According to DFT-r2SCAN, t-phase Hf0.5Zr0.5O2 (space group P42/nmc) with 3.12 cation% Mg and 6.25 cation% Ta (zero pressure, one Zr15Hf14Ta2MgO64 SQS) (remark: not checked against measurements; the tetragonal cell is distorted, and is tetragonal only on average) has a shortest axis of the pseudocubic unit cell of 5.076 angstrom, an intermediate pseudocubic lattice parameter of 5.077 angstrom and a largest pseudocubic lattice parameter of 5.216 angstrom.

At the DFT-HSE06 level, monoclinic Hf0.75Zr0.25O2 (P21/c) alloyed with Si at 6.25% of the metal sites (zero pressure, one Hf23Zr7Si2O64 SQS) (remark: not checked against measurements) shows a shortest axis of the pseudocubic unit cell of 5.112 angstrom, an intermediate pseudocubic lattice parameter of 5.133 angstrom and a largest pseudocubic lattice parameter of 5.346 angstrom.

According to DFT (LDA), tetragonal (P42/nmc) ZrO2 with Sn on 6.25% of the cation sites (clamped to the polar phase's (001) plane at -2% biaxial strain, in its own lowest orientation, one quasi-random Zr30Sn2O64 cell) (remark: not checked against measurements) has a shortest axis of the pseudocubic unit cell of 4.914 angstrom, an intermediate pseudocubic lattice parameter of 5.112 angstrom and a largest pseudocubic lattice parameter of 5.145 angstrom.

At the DFT (LDA) level, Al-substituted m-phase ZrO2 (P21/c) with an Al cation fraction of 12.5% and a compensating O-vacancy fraction of 3.12% (0% biaxial strain relative to the polar phase's (001) plane, lowest-energy orientation for this phase, one Zr28Al4O62 SQS cell) (remark: not checked against measurements) shows a shortest axis of the pseudocubic unit cell of 4.984 angstrom, an intermediate pseudocubic lattice parameter of 5.170 angstrom and a largest pseudocubic lattice parameter of 5.202 angstrom.

At the DFT (LDA) level, antipolar Pbca-HfO2 with 6.25% of the host cations replaced by yttrium and 6.25% by tantalum (0% biaxial strain relative to the polar phase's (001) plane, lowest-energy orientation for this phase, one Hf28Y2Ta2O64 SQS cell) (remark: not checked against measurements) shows a shortest axis of the pseudocubic unit cell of 4.966 angstrom, an intermediate pseudocubic lattice parameter of 4.989 angstrom and a largest pseudocubic lattice parameter of 5.189 angstrom.

At the DFT-r2SCAN level, vacancy-compensated Lu-doped HfO2 in the antipolar Pbca structure, 6.25% Lu on cation sites, 1.56% V_O on O sites (0% biaxial strain relative to the polar phase's (001) plane, lowest-energy orientation for this phase, one Hf30Lu2O63 SQS cell) (remark: not checked against measurements) shows a shortest axis of the pseudocubic unit cell of 5.041 angstrom, an intermediate pseudocubic lattice parameter of 5.073 angstrom and a largest pseudocubic lattice parameter of 5.255 angstrom.

At the DFT-r2SCAN level, HfO2 (polar orthorhombic Pca2₁) doped with La on 6.25% of the cation sublattice and charge-balanced by vacancies on 1.56% of O sites (-3% biaxial strain relative to the polar phase's (001) plane, lowest-energy orientation for this phase, one Hf30La2O63 SQS cell) (remark: not checked against measurements) shows a shortest axis of the pseudocubic unit cell of 4.905 angstrom, an intermediate pseudocubic lattice parameter of 5.123 angstrom and a largest pseudocubic lattice parameter of 5.338 angstrom.

According to DFT (LDA), non-polar orthorhombic (Pbcn) HfO2 with Se on 1.56% of the anion sites (fully relaxed Hf32O63Se supercell) (remark: not checked against measurements) has a shortest axis of the pseudocubic unit cell of 4.910 angstrom, an intermediate pseudocubic lattice parameter of 5.159 angstrom and a largest pseudocubic lattice parameter of 5.650 angstrom.

At the DFT-r2SCAN level, Nd-substituted m-phase ZrO2 (P21/c) with a Nd cation fraction of 6.25% and a compensating O-vacancy fraction of 1.56% (+2% biaxial strain relative to the polar phase's (111) plane, lowest-energy orientation for this phase, one Zr30Nd2O63 SQS cell) (remark: not checked against measurements) shows a shortest axis of the pseudocubic unit cell of 5.023 angstrom, an intermediate pseudocubic lattice parameter of 5.182 angstrom and a largest pseudocubic lattice parameter of 5.369 angstrom.

At the r2SCAN+rVV10 level, Hf0.5Zr0.5O2 (polar orthorhombic Pca2₁) doped with Sr on 6.25% of the cation sublattice and charge-balanced by vacancies on 3.12% of O sites (-2% biaxial strain relative to the polar phase's (001) plane, lowest-energy orientation for this phase, one Hf15Zr15Sr2O62 SQS cell) (remark: not checked against measurements) shows a shortest axis of the pseudocubic unit cell of 4.945 angstrom, an intermediate pseudocubic lattice parameter of 5.169 angstrom and a largest pseudocubic lattice parameter of 5.299 angstrom.